formula & space group & theory & density of states within about 0.2 eV of the Fermi energy [states/eV per atom] \\
\hline
Nb$_{3}$GaN & Cmcm, No. 63 & r2SCAN+SOC & 0.465 \\